First-principles data

the intermediate in the aqueous cleavage of the Si-Cl bond of Si(OSiH3)3-Cl (a cluster model of SiO2 with leftover Cl) by HF2⁻, 3 further explicit waters, etchant at 1 mol/L, associative path; at this point: adduct by ωB97M-V/SMD//B3LYP-D4 => WBI(Si–Cl_leaving) 0.49, IAO-derived charge of the silicon center 1.81 e, net atomic charge of the leaving Cl from IAO population analysis -0.59 e, Si–F Wiberg index for the newly created bond 0.46
gas-phase reaction YCl3(OMe2) → YCl3 + Me2O by a collision-limit estimate on ωB97M(2)//PBE0-D3(BJ) (remark: not checked against measurements) => upper bound on log10(k∞/s⁻¹) at 200 °C 1.8, upper bound on log10(k∞/s⁻¹) at 300 °C 4.6, upper bound on log10(k∞/s⁻¹) at 400 °C 6.5
filled Re3B-type V3PN by TASK (remark: not checked against measurements) => G/A (ballistic) across (001) 0.701 ×10¹⁵ S/m², G/A (ballistic) across (100) 0.718 ×10¹⁵ S/m², G/A (ballistic) across (010) 0.514 ×10¹⁵ S/m², G/A (ballistic) across (110) 0.695 ×10¹⁵ S/m², G/A (ballistic) across (101) 0.723 ×10¹⁵ S/m², G/A (ballistic) across (011) 0.643 ×10¹⁵ S/m²
amorphous indium gallium zinc oxide (In:Ga:Zn = 1:2:1 in atomic ratio) with interstitial hydrogen, 171-atom sample no. 7 by HSE06 (relaxed in HSE06) (remark: a learned potential made the glass; not checked against measurements; the RPA puts such levels lower in energy) => conduction band minimum minus the (+1/-1) transition level from the lowest formation energy over sites in each charge state (only the hydride included for -1) -0.50 eV, defect level +1/-1 below E_C (positive = below the CBM), with each charge state at its minimum-energy site -0.49 eV
gas-phase electron-impact dissociative ionization SnH2(OH) + e⁻ → OH⁺ + SnH2 + 2e⁻ by ωB97M-V//ωB97X-D3(BJ) (remark: not checked against measurements) => 0 K thermochemical threshold energy 15.70 eV
slab of GaN(0001) passivated with OH on ¾ of its uppermost Ga atoms and H2O on the remaining ¼, etch step *Ga + *OH + HCl(g) → *Ga-Cl + H2O(g) (HCl turning OH into H2O), 1.05 nm² cell by rev-vdW-DF2//r2SCAN+rVV10 (remark: not checked against measurements; the polar slab has an unscreened field; the surface is metastable, as it has a lower form) => most favorable ΔE_r among the sites examined, with reactants and products both at infinite separation -0.57 eV
tungsten carbide (WC) (No. 187), Cu diffusing by the vacancy mechanism, on W's site, paired with a vacancy of W by r2SCAN => Bader charge on Cu in the most stable configuration 0.54 e, Cu magnetic moment in the lowest-energy configuration 0.0 Bohr magnetons, ground-state relaxation volume -2.2 Å3, shortest Cu-C distance in the lowest-energy state 2.08 Å
amorphous indium gallium zinc oxide (In:Ga:Zn = 3:1:1 in atomic ratio) with interstitial fluorine, at a site where it rests at charge -1 as a fluoride ion, with F bonded to In at 2.15 Å, In at 2.27 Å, Fermi level at the conduction band minimum, against ½F2 by DD-PBE0 (remark: a learned potential made the glass; not checked against measurements; one site in one model) => formation energy of the defect in the -1 charge state -3.49 eV
gaseous MnF2⁺, quintet, cation of: manganese difluoride by ωB97X-D3(BJ) => harmonic vibrational frequency of mode 1 of 3 (ascending order) 208 cm^-1, harmonic vibrational frequency of mode 2 of 3 (ascending order) 810 cm^-1, harmonic vibrational frequency of mode 3 of 3 (ascending order) 829 cm^-1
F–H bond cleavage in adsorbed HF, leaving F* and H*, on Al3Ta(110) with Al termination by optB88-vdW//rev-vdW-DF2 (remark: the same calculation in rev-vdW-DF2 missed its lab check) => forward activation barrier from the adsorbed reactant 0.13 eV, E_TS relative to the gas-phase reactant -0.19 eV
a-InGaZnO4 (cooling rate 270 K/ps), In atom (bonded to 6 O at 2.09 to 2.35 Å), defect-free, quenched sample 6 by r2SCAN with semicore states (remark: such values missed their lab check, which had only other elements; a learned potential made the glass) => ¹¹⁵In quadrupolar coupling constant C_Q 231 MHz
TiN(111)/m-HfO2(001)/TiN(111) stack, O atom (bonded to 3 Hf at 2.03 to 2.57 Å and 1 Ti at 2.16 Å; 2.4 Å into the monoclinic HfO2(001) from the electrode's outer plane) in a stack by LAK ΔSCF on r2SCAN geometries (remark: atoms' shifts narrowly missed their lab check; one small model of the interface; the oxide's binding energies are probably too high) => E_B(O 1s) relative to E_F, calibrated to one measured peak 530.71 eV
NH2/NH-terminated β-Si3N4(0001) (6.0 NH2 nm⁻², 6.0 NH nm⁻²), band of the symmetric N-C stretch of CH3 bonded to N (mixed with the rock of CH3 bonded to N; 2 modes per cell) at the reacting site after the step N-H* + SiMe2(NMe2)2 → N-SiMe(NMe2)2* + CH4, 1.5 nm² cell by r2SCAN+rVV10 (remark: the product may have lower forms) => average length of the bonds undergoing the stretching vibration 1.449 Å, Cartesian IFC between the bonded atoms in the bond direction 20.8 eV/Å², contrib. of named motion to band 42 %
gas-phase dissociative ionization e⁻ + dmap → (CH3)2NCH2C(O)CH3⁺ + H + 2 e⁻, parent molecule: 1-dimethylamino-2-propoxyl radical by CCSD(T)//ωB97X-D3(BJ) (remark: not checked against measurements) => 0 K thermochemical threshold energy 8.28 eV
cubic indium oxide, Li-for-In substitution, on the In site with 6 O neighbours at a mean 2.19 Å, net spin 1 μB at charge -1 and 0 μB at charge -2 by DD-r2SCAN (remark: one charge is never the lowest (negative U); such barriers missed their lab check, and real ones can be far lower) => classical e⁻ capture barrier (CCD curve crossing, q_initial = -1) 0.02 eV, E_b (Marcus), electron capture, q = -1 0.03 eV
CH2* dissociation to CH* + H* on the RhAl(110) surface exposing both Al and Rh by rev-vdW-DF2 (remark: this method missed its lab check) => forward activation barrier from the adsorbed reactant 0.64 eV
amorphous phase of In-Ga-Zn-O with 4:2:3 cation stoichiometry, Zn atom (neighbours O at 1.93, 1.95, 2.02 and 2.05 Å; nearest metal In at 3.04 Å; 2.35 Å from the defect) at interstitial H (charge +1; as a hydroxyl; nearest metals Zn at 2.4 Å, Zn at 2.5 Å, Ga at 2.6 Å, In at 2.7 Å and In at 2.8 Å) by r2SCAN ΔSCF (remark: not checked against measurements; a learned potential made the glass; without the cell's charged background, about 0.2 eV higher per unit of positive charge) => Zn 2p binding energy relative to the average for zinc in the defect-free film 0.30 eV
α-In2Se3 homobilayer in the AcBbA BcCaB configuration with both tetrahedrally coordinated sides at the interface, at -2% biaxial strain, sites lettered from the bottom, anions in capitals by LDA (remark: not checked against measurements; a layer's own planes slip at some shifts, so it may keep its form only by symmetry) => VBM energy with the top-side vacuum level set to zero -6.329 eV, E_C − E_vac,top -5.852 eV
4H-SiC(0001) surface with one OH group bonded to each topmost Si, reaction O-H* + Hf(NMe2)4 → O-Hf(NMe2)3* + HNMe2 (with further changes of bonds; Hf(NMe2)4 = tetrakis(dimethylamido)hafnium), 0.98 nm² cell by rev-vdW-DF2//r2SCAN+rVV10 (remark: not checked against measurements; includes a surface proton's move; on the hexagonally stacked one of this polytype's two terraces; other bonds change too) => adsorbed-product state energy with respect to the isolated reactants -1.11 eV, overall reaction energy, separated reactants to separated products -1.03 eV, by-product desorption energy 0.08 eV
m-hafnium oxide, S-for-O substitution, charge +1, spin 1/2, on the O site with 3 Hf at a mean 2.08 Å, about C1 symmetry, nucleus: O with 3 Hf at 2.06 to 2.23 Å and 1 S at 2.35 Å, 2.35 Å from the atom with the most spin by DD-PBE0 on HSE06 geometries (remark: this charge is never the stable one) => isotropic hyperfine parameter a for ¹⁷O -50.3 MHz, uniaxial hyperfine constant b of the oxygen-17 nucleus (A∥ = a + 2b) -45.0 MHz, electric quadrupole interaction constant eQV_zz/h of O-17 -3.09 MHz, integrated spin magnetization in the atom's Voronoi volume 0.268 electrons
an isolated pair of neutral Na and Ni atoms, lowest electronic state found, classical scattering by the repulsive part of the potential, by centre-of-mass energy by scalar-relativistic ωB97M-V (remark: not checked against measurements) => σ_MT(E = 100 eV) 2.67 Å², σ_MT(E = 300 eV) 1.55 Å², σ_MT(E = 1000 eV) 0.729 Å², σ_MT(E = 3000 eV) 0.337 Å²
silicon-I, N–F complex (N_Si–F_i), charge 0 by r2SCAN (remark: such values missed their lab check; one k-point can split like atoms by about 0.3 eV; the frozen core may make Si's shifts 10 to 20% too large) => initial-state ΔE_B(Si 2p) w.r.t. perfect crystal (one atom at r = 3.9 Å from defect center, higher-valued of 2 site types at this r) -0.10 eV, initial-state Si 2p core-level shift (CLS) in binding energy vs. pristine bulk, mean over 3 atoms 4.0 Å from the defect centre -0.20 eV, initial-state Si 2p core-level binding energy shift relative to the pristine crystal for an atom 4.1 Å from the defect center -0.19 eV, initial-state Si 2p core-level binding energy shift relative to the pristine crystal for an atom 4.3 Å from the defect center 0.04 eV
indium zinc oxide (amorphous, 1 In per 2 Zn), O atom (bonded to 3 In and 2 Zn; to 2 In and 2 Zn without the defect; 3.70 Å from the defect) at an O vacancy holding one H (charge -1; as H on metal; the missing O was bonded to 1 In and 3 Zn; nearest metals In at 1.9 Å, Zn at 1.9 Å, Zn at 2.3 Å, Zn at 2.4 Å and Zn at 3.6 Å) by HSE06 on r2SCAN geometries (remark: such values missed their lab check; a learned potential made the glass; it may ionize in a larger cell; metals trap two of the electrons, and in HSE06 such forms are almost never as stable as charge +1) => ¹⁷O NMR quadrupolar coupling parameter C_Q -1.94 MHz
[Ni(H2NSO3)(H2O)5]+ in water, octahedral, triplet, ligand bound by 1 amide N; ligand, in any protonation state: sulfamate by ωB97M-V/SMD//B3LYP-D4 with 12 explicit outer waters => total intrinsic atomic orbital (IAO) charge on the outer waters 0.43 e
formation of the PtCl2⁺/O⁻ ion pair in electron collisions with free PtOCl2 molecules by B2GP-PLYP-D3(BJ)//ωB97X-D3(BJ) (remark: not checked against measurements; a ground state's spin is unsure) => 0 K thermochemical threshold energy 11.62 eV
the Σ73 (661)[1-10] symmetric tilt grain boundary in fcc Cu by PBEsol (remark: the same calculation in r2SCAN missed its lab check) => grain boundary formation energy 0.726 J/m^2
bare Co(0001) surface, ordered monolayer of the carboxylic acid C7H6O2 (R-COOH → RCOO* + ½ H2, R = phenyl), 3.81 molecules per nm², 2 per cell by BEEF-vdW on rev-vdW-DF2 geometries (remark: not checked against measurements) => grafting energy per molecule from the vapour onto the ungrafted surface (favourable when negative) -1.05 eV, work function of the bare surface 5.14 eV
monoclinic ZrO2 (P21/c), interstitial H next to interstitial O, charge -1, C1 symmetry by HSE06 at r2SCAN's lattice => H...O separation between the hydrogen of the defect and the closest acceptor it points towards 1.956 Å, O-H bond distance at the defect site 0.961 Å
substitutional F impurity at a lattice site 2.4 Å beneath the (111) surface of Al, F relaxes off the site by rev-vdW-DF2 (remark: metastable, as the impurity lies lower away from the site) => height h of F above the top atoms of the bare surface -1.60 Å, F displacement from the ideal lattice site 1.68 Å, minimum F–Al interatomic distance 2.01 Å, AIM atomic charge q_F -1.06 e, largest atomic displacement in the host lattice 0.45 Å
metathesis reaction CuI + AlH3 → CuH + AlH2I in the gas phase by ωB97X-D3(BJ) => d(Cu-I) for the reacting bond of reactant 1 2.37 Å, Cu–I Mayer bond order in the first reactant (reacting bond) 1.04, first reactant's Hirshfeld charge on copper 0.36 e, Al–H bond length (reacting bond, second reactant) 1.59 Å, Al–H Mayer bond order in the second reactant (reacting bond) 0.95, Hirshfeld charge at the Al center of the second reactant 0.49 e
bare Rh(111), surface Rh atom (bonded to 9 Rh, and to Cl and Al of the adsorbate; 0.1 Å above the adsorbate-free surface's top heavy atom; one of 2 alike) beside reacted AlCl3 (split into AlCl2 (on Rh) and Cl (on Rh)), coverage 1.01 per nm² by RPBE ΔSCF on r2SCAN+rVV10 geometries (remark: its lab check passed, but had no case like this; other products may be lower) => E_B(Rh 3d5/2) (E_F = 0, calibrated to one experimental line) 306.88 eV, Rh 3d5/2 core-level shift with respect to the substrate line -0.34 eV
SiO2(101) (α-cristobalite, 4.9 single silanols/nm²), band of the bend of OH bonded to Hf and Si (mixed with the bend of OH bonded to Si; motion of the slab's own bonds; 2 modes per cell) at the reacting site after the step Hf-O-H* + SiH3(NiPr2) → Hf-O-SiH3* + HNiPr2 (earlier: HfCl4 binds at O-H and loses Cl as HCl, then H2O replaces the grafted group's Cl with OH, releasing HCl (three times)), 1.6 nm² cell by r2SCAN+rVV10 (remark: not checked against measurements; the product may have lower forms) => out-of-plane IR intensity per cell 8.9 km/mol